SrS3 (Aea2), (100) surface, 16.9 Å film by HISS → computed Eg 2.66 eV
ordered Sn0.4375Ge0.375Si0.1875 (#156), aluminum dopant on a tin site (site 5 of 7), 1 out of 21 by PBEsol → density of electronic states g(E) within roughly 0.4 eV on either side of the Fermi level 0.156 states/eV per atom
Cd5ZnSe6 (P31m), (10-10) surface, 19.1 Å film by r2SCAN → EA 4.40 eV
ordered Ta0.5Nb0.5SiP (#99), arsenic dopant on a phosphorus site (next to 4 Nb, 4 P and 1 Ta), 1 out of 16 by TM (remark: doubtful: it includes the strain energy of another functional's geometry) → substitution energy 0.28 eV
NdSF(100) slab (#129), 3.9 Å thin film by HSE06 → largest on-site spin moment 2.835 Bohr magnetons
Ru6MoNb (#123), tungsten dopant on a niobium site, 1 out of 4 by HSE06 → substitution energy 0.64 eV
BiAg3Au4 (#51), neutral silver-site vacancy (site 3 of 3), 32 atoms per supercell by PBEsol (remark: doubtful) → density of electronic states g(E) within roughly 0.4 eV on either side of the Fermi level 0.281 states/eV per atom
ZnRh2Y3Mg3(10-10) slab (#189), 19.2 Å thin film by WC (remark: doubtful: it includes the strain energy of another functional's geometry) → specific surface energy 1.39 J/m²
Sn3MgO4, free-standing 2D crystal by PBEsol → EA 2.72 eV
Ni4Ti2ZrGe4 (#44) by PBEsol → V/N 14.0 Å3/atom
RbNiBr3 (P63/mmc), (10-10) surface, 18.8 Å film by optPBE-vdW (remark: not the ground state; doubtful: it includes the strain energy of another functional's geometry) → specific surface energy 0.21 J/m²
Mn4CrW (#216), neutral antisite chromium on the tungsten sublattice, 24-atom supercell, elemental reference states by TM (remark: doubtful: it includes the strain energy of another functional's geometry) → E_form 0.74 eV